Calculated properties

With r²SCAN, we obtain for WSb2 (I4/mcm) a mass density of 11.28 g/cm3, a mean distance to the closest neighbouring atom of 2.882 Å, a length of lattice vector a of 6.610 Å, a unit cell dimension c of 5.759 Å and a shortest W nearest-neighbor distance of 2.879 Å.

Calculations on NaBa2O6At (Fm-3m) (uniaxial strain ∥ [001]: -3.6%) with HSE yield a mass density of 6.661 g/cm3, a mean distance to the closest neighbouring atom of 2.178 Å, a shortest bond length from O to its first coordination sphere of 1.938 Å, a largest O–ligand distance in the first coordination shell of 1.967 Å and a mean transverse strain ε_trans of 0.914 %.

With r²SCAN, we obtain for GeIrSi (Pnma) a mass density of 10.45 g/cm3, a mean distance to the closest neighbouring atom of 2.436 Å, a length of lattice vector a of 6.052 Å, a lattice constant b of 4.549 Å, a unit cell dimension c of 6.762 Å and a ⟨d⟩ from the Ir site to its 10 NNs of 2.707 Å.

With r²SCAN, we obtain for Cd3CaO4 (cadmium calcium oxide) (Cmmm) a mass density of 6.878 g/cm3, a mean distance to the closest neighbouring atom of 2.364 Å, a length of lattice vector a of 6.676 Å, a lattice constant b of 9.470 Å, a unit cell dimension c of 3.371 Å and a ⟨d⟩ from the Cd site to its 6 NNs of 2.371 Å.

Calculations on the Ta-Zn-Pd compound TaZnPd6 (P-6m2) with r²SCAN yield a mass density of 12.33 g/cm3, a mean distance to the closest neighbouring atom of 2.728 Å, a length of lattice vector a of 5.573 Å, a unit cell dimension c of 4.429 Å and a ⟨d⟩ from the Zn site to its 12 NNs of 2.756 Å.

Calculations on C14H10In2Cl4O4 (P-1) with r²SCAN+D3(BJ) yield a mass density of 2.331 g/cm3, a mean distance to the closest neighbouring atom of 1.354 Å, a length of lattice vector a of 6.734 Å, a lattice constant b of 8.696 Å, a unit cell dimension c of 8.699 Å and a ⟨d⟩ from the In site to its 2 NNs of 2.288 Å.

With HSE, we obtain for MgAl2O4 spinel (Fd-3m) (-1.5% biaxial strain in the (110) plane) a mass density of 3.659 g/cm3, a mean distance to the closest neighbouring atom of 1.901 Å, a shortest bond length from Al to its first coordination sphere of 1.895 Å, a largest Al–ligand distance in the first coordination shell of 1.914 Å and an out-of-plane strain ε_⊥ for the (110) orientation of 0.974 %. Measurements on unstrained MgAl2O4 (spinel, Fd-3m) find a density of 3.55 g/cm³ (specific gravity of mineral).

With r²SCAN, we obtain for Pd2Se (palladium selenide) (P63/mmc) a mass density of 9.286 g/cm3, a mean distance to the closest neighbouring atom of 2.561 Å, a length of lattice vector a of 3.686 Å, a unit cell dimension c of 8.872 Å and a ⟨d⟩ from the Se site to its 6 NNs of 2.561 Å.